{"compound": "ordered Cd0.5Zn0.5O", "space_group": "R3m", "system": "N atom occupying an O lattice site (next to 3 Cd and 1 Zn), substitution level 1/16", "method": "HSE", "remark": "doubtful: the moment doesn't fit the electron count, so bands are partly filled on this k-mesh", "calculated widest gap near the Fermi level [eV]": 0.379, "calculated gap between filled and empty levels [eV]": 0.000, "net spin moment of the cell [μB]": 1.25, "largest spin moment on one atom [μB]": 0.779}
{"compound": "CaIn2TiO6", "space_group": "R3", "system": "neutral vacancy on the O sublattice (3-fold site), 40-atom host supercell", "method": "r²SCAN", "largest shift of a host atom [Å]": 0.441}
{"compound": "Mg3Cd2ZnTe6", "space_group": "P-4m2", "system": "neutral Cd vacancy, 48-atom cell", "method": "HSE", "remark": "doubtful", "calculated widest gap near the Fermi level [eV]": 2.162, "net spin moment of the cell [μB]": 0.000, "largest spin moment on one atom [μB]": 0.001}
{"compound": "Ga3NAsSb", "space_group": "Imm2", "system": "(010) surface plane, 9.8 Å thin film", "method": "r2SCAN+SOC", "work function [eV]": 3.9}
{"compound": "Ba2PdSn6", "space_group": "P-3m1", "system": "(10-10) surface, 11.9 Å film", "method": "GGA-PBEsol", "calculated band gap [eV]": 0.0}
{"compound": "AuAg5Zn6", "space_group": "C2/m", "system": "(100) surface plane, 6.8 Å thin film", "method": "r²SCAN", "surface energy [J/m²]": 0.9}
{"compound": "Ti2Pd3Ag", "space_group": "P4/mmm", "method": "GGA-PBEsol", "formation energy [eV per atom]": -0.4}
{"compound": "Pt2PdNi3", "space_group": "P3m1", "system": "(11-20) surface plane, 8.0 Å thin film", "method": "GGA-PBEsol", "work function [eV]": 5.0}
{"compound": "Co7Pt6", "space_group": "R-3m", "method": "GGA-PBEsol", "magnetic moment [μB per atom]": 1.2}
{"compound": "MgRh2Si", "space_group": "Cmcm", "system": "(001) surface plane, 7.0 Å thin film", "method": "r2SCAN+rVV10", "work function [eV]": 4.0}
{"compound": "TiCu3Al2", "space_group": "P6_3/mmc", "method": "PBEsol+DMFT", "largest lasting moment of a d shell in the paramagnet [μB]": 0.260, "largest instantaneous moment of a d shell [μB]": 1.695}
{"compound": "IrAg8", "space_group": "I4/mmm", "system": "neutral Ag vacancy (next to 10 Ag and 2 Ir), 27-atom cell", "method": "GGA-PBEsol", "density of states within about 0.4 eV of the Fermi level [states/eV per atom]": 0.505}